{"formula": "beta-Si3N4", "sg": "P63/m", "case": "Hf on Si's site next to a vacancy of N, charge 0, spin 1/2, on the N site with 3 Si at a mean 1.73 Å, about Cs symmetry, nucleus: Si with 3 N at 1.75 Å, 2.76 Å from the atom with the most spin", "xc": "HSE06", "remark": "the isotropic part lacks core polarization", "²⁹Si a_iso [MHz]": -351, "anisotropic ²⁹Si hyperfine constant b (A∥ = a + 2b) [MHz]": -23.4}
{"formula": "Mo", "sg": "Im-3m", "case": "cleavage through a sheet of Pd on Mo sites in the (100) plane, 2.52 Pd per nm² or 1 per 4 primitive cells of the plane, neutral cell, cut between atomic planes 1.58 Å apart, with Pd in the crystal before cleaving", "xc": "r2SCAN", "remark": "r2SCAN probably overstates the clean faces' magnetism", "Pd Bader charge [e]": -0.86, "d_min(Pd-Mo) [Å]": 2.774, "dilation normal to the plane of the sheet [Å]": -0.01}
{"formula": "monoclinic HfO2", "sg": "P2_1/c, #14", "case": "tantalum–indium defect pair (Ta_Hf–In_Hf), charge -1, spin 1/2, about C1 symmetry, nucleus: In with 7 O at 2.11 to 2.41 Å, part of the defect, 3.27 Å from the atom with the most spin", "xc": "DD-PBE0 on HSE06 geometries", "quadrupolar coupling constant CQ of ¹¹⁵In [MHz]": 78.5, "spin density integrated over the atom's Voronoi cell [electrons]": 0.006}
{"formula": "a C dangling bond (backed by three Si) near the interface of SiO2 on the polar faces of 4H-SiC", "case": "0.8 Å into the 4H-SiC from interface 2, the C face, (000-1), of 4H-SiC against SiO2, total charge +1, reaction: C-F → bare C + F in a nearby bond", "xc": "HSE06", "remark": "one path at one site in one model; a doubtful saddle; an unconfirmed saddle; not checked against measurements", "energy of the transition state relative to the neutral passivated site alone and a hole at the valence edge of 4H-SiC [eV]": 3.75}
{"formula": "HfO2 (amorphous) on WSe2 (monolayer)", "case": "interstitial H (charge -1; 1.2 Å into the amorphous HfO2 from the interface; nearest its centre are H at 0.0 Å, Hf at 1.9 Å and O at 2.6 Å) in a stack", "xc": "PBEsol on HSE06+D3(BJ) geometries", "remark": "atoms' shifts narrowly missed their lab check; one small model of the interface", "initial-state Hf 4f binding energy shift due to the defect, for a single atom 1.9 Å from the defect centre [eV]": -0.82, "initial-state O 1s binding energy shift due to the defect, for a single atom 2.6 Å from the defect centre [eV]": -0.57, "initial-state ΔBE(O 1s) due to the defect (single atom, lower ΔBE of 2 site types 2.7 Å from defect center) [eV]": -0.36, "defect-induced O 1s BE shift without final-state effects (mean of 2 atoms 2.7 Å from the defect center, higher signed value of the 2 site types there) [eV]": -0.26, "initial-state Se 3d binding energy shift due to the defect, for a single atom 2.9 Å from the defect centre [eV]": -0.21, "initial-state Hf 4f binding energy shift due to the defect, for a single atom 3.3 Å from the defect centre [eV]": -0.12}
{"formula": "fluorine transfer from adsorbed SiF4 to the Si-terminated HfSi(210) surface (b < c < a setting) to form adsorbed SiF3", "xc": "optB88-vdW//rev-vdW-DF2", "remark": "the same calculation in rev-vdW-DF2 missed its lab check; DFT didn't follow the whole path", "energy barrier for the surface reaction from the adsorbed initial state [eV]": 0.17, "apparent activation energy relative to the gas-phase reactant [eV]": -0.29}
{"formula": "arsenic vacancy with added hydrogen near the interface of pseudomorphic In0.5Ga0.5As on InP(001)", "case": "0.8 Å into the In0.5Ga0.5As from interface 1", "xc": "HSE06", "remark": "one site in one model; a metastable level; its depth differs with its charge; this method missed its lab check", "ε(+2/+1) − E_VBM, In0.5Ga0.5As [eV]": 0.48}
{"formula": "non-crystalline SnO2", "case": "reaction Sn-O + NH3 → Sn-NH2 + H-O of one molecule with one Sn-O bond, at one 2.06 Å bond picked as typical, with the attacked Sn bonded to 5 O, and the leaving O to 3 Sn at angles of 119° and 131° to the bond", "xc": "transition-state theory on r²SCAN+rVV10", "remark": "not checked against measurements; a learned potential made the glass; other bonds change too; the search is unsure in glasses with a metal; no tunnelling or back reaction", "base-10 logarithm of the unimolecular rate constant in s⁻¹ for reaction of the pre-reactive complex at 400 °C": 8.6, "log₁₀ of the pseudo-first-order rate constant per bond in s⁻¹, in equilibrium with gas at 1 bar and 400 °C": -15.9, "base-10 logarithm of the unimolecular rate constant in s⁻¹ for reaction of the pre-reactive complex at 900 °C": 10.6, "log₁₀ of the pseudo-first-order rate constant per bond in s⁻¹, in equilibrium with gas at 1 bar and 900 °C": -7.3}
{"formula": "a free-standing (10-10) film of 6 cation layers cut from wurtzite (P63mc) ZnO", "case": "2×1 cell, bare, doped with 1 In for Zn and 1 N for O per 34 Å² cell, dopants in the outermost cation layer", "xc": "r²SCAN+rVV10", "remark": "not checked against measurements", "solution energy (taking up bixbyite In2O3 and NH3 and giving off wurtzite ZnO and H2O) [eV per In]": 1.684, "vacuum-level step change ΔΔE_vac (doped minus undoped, dopant side minus opposite side) [eV]": -0.07}
{"formula": "CH3CH2OH(ads) → CH3CHOH(ads) + H(ads) on MeCp-covered Ir(111) (1.9 MeCp/nm²)", "case": "1.61 nm² cell", "xc": "RPBE//rev-vdW-DF2", "remark": "it binds differently on the clean surface; the clean surface's cell may differ in width", "ΔΔE_TS (covered − clean, each vs. gas phase) [eV]": 0.33}
{"formula": "an O vacancy with added N near the interface of amorphous SiO2 on amorphous InGaZnO4", "case": "0.3 Å into the amorphous SiO2 from interface 1", "xc": "HISS", "remark": "one site in one model; a metastable level in HSE06; the defect moves or rebonds away from this site; a nearby site is lower; a lower state of another sort isn't counted; includes a wider rearrangement of the stack; an unsure charge correction; its depth differs with its charge; the same calculation in HSE06 missed its lab check", "trap energy ET − EV for the +4/+3 transition, with respect to the a-InGaZnO4 valence band [eV]": 1.90}
{"formula": "hexagonal BN", "case": "silicon–aluminum defect pair (Si_B–Al_B), at the measured lattice, charge 0, spin 1/2, about C1 symmetry, nucleus: B with 3 N at 1.43 to 1.46 Å, 2.62 Å from the atom with the most spin", "xc": "r²SCAN on HSE06 geometries", "CQ(¹¹B) [MHz]": 3.72, "spin density integrated over the atom's Voronoi cell [electrons]": 0.004}
{"formula": "initially clean MgO(100) with 8.5 adsorbed HBr molecules per nm²", "case": "1.41 nm² cell", "xc": "r²SCAN+rVV10", "remark": "a rebuilt layer, which a real surface needn't reach", "shift of the vacuum level from the unmodified surface, relative to the potential deep in the slab [eV]": 2.12}
{"formula": "an extra Co atom in amorphous Zn2SiO4", "case": "charge +2, Fermi level at mid-gap, mean over cells' lowest sites", "xc": "PBEsol on r²SCAN geometries", "remark": "not checked against measurements; a learned potential made the glass", "solution energy referenced to bulk Co [eV]": 0.40, "solution energy referenced to the isolated Co atom [eV]": -5.42}
{"formula": "reaction Rh(cod)(Cp)* + O* → Rh(cod)* + cyclo[CH(O)CHCHCHCH]* on Rh(211)", "case": "cod: 1,5-cyclooctadiene", "xc": "harmonic transition-state theory on RPBE//rev-vdW-DF2", "remark": "only an estimate, as no saddle converged", "log10 kb (s⁻¹ per site, unit coverages) at 300 °C": -10.7}
{"formula": "Pt(111) (clean surface)", "case": "ordered monolayer of C6H6O (R-OH → RO* + ½ H2, R = phenyl), 4.28 molecules per nm², 2 per cell", "xc": "rev-vdW-DF2", "remark": "this kind of calculation missed its lab check; such changes were mostly too negative", "ΔWF upon coating [eV]": -1.45}